In₂CrF₈ in C2/m, monoclinic was studied in r2SCAN+U, where its formation energy per atom equals -2.8 eV atom⁻¹.
Within r2SCAN, Y₈Ge₃SeS₄ in R3̄m, rhombohedral is found to have a formation energy per atom of -1.8 eV atom⁻¹.
Within r2SCAN, Ni₃RuSi₂ in Pmc2₁, orthorhombic is found to have a formation energy per atom of -0.5 eV atom⁻¹.
Within r2SCAN+rVV10, K2BaNpS4 in P2/m is found to have a formation energy per atom of -1.9 eV atom⁻¹.
Within r2SCAN, Ti₈In₂C₃N₃ in P3̄m1, trigonal is found to have a formation energy per atom of -1.2 eV atom⁻¹.
C₁₀H₉NO₅S in P1̄, triclinic was studied in r2SCAN+rVV10, where its formation energy per atom equals -0.4 eV atom⁻¹.
Cs₂In₄O₇ in P3̄1m, trigonal was studied in r2SCAN, where its formation energy per atom equals -1.7 eV atom⁻¹.
Hg₃SnS₂F₆ in P3̄m1, trigonal was studied in r2SCAN, where its formation energy per atom equals -1.8 eV atom⁻¹.
SrAuZn₂Al in Imm2, orthorhombic was studied in r2SCAN, where its formation energy per atom equals -0.5 eV atom⁻¹.
Within r2SCAN, SrAu2In in P63/mmc is found to have a formation energy per atom of -0.6 eV atom⁻¹.
BaNi₂Cu in R3m, rhombohedral was studied in r2SCAN, where its formation energy per atom equals 0.0 eV atom⁻¹.
Ce₄FeBi₂ in I4/mmm, tetragonal was studied in r2SCAN+rVV10, where its formation energy per atom equals -0.7 eV atom⁻¹.
Within r2SCAN+rVV10, C₆H₂₀FeN₁₄O₈ in P1̄, triclinic is found to have a formation energy per atom of -0.4 eV atom⁻¹.
Co3Al2Si in P4/mmm was studied in r2SCAN, where its formation energy per atom equals -0.5 eV atom⁻¹.
Rb3Sm2AcTe6 in C2/m was studied in r2SCAN+rVV10, where its formation energy per atom equals -1.7 eV atom⁻¹.
Within r2SCAN, Y₂PdGa in P2₁/m, monoclinic is found to have a formation energy per atom of -0.8 eV atom⁻¹.